DFT results

hexagonal BaPd (P63/mmc), (10-12) surface plane by PBE → work function φ 2.4 eV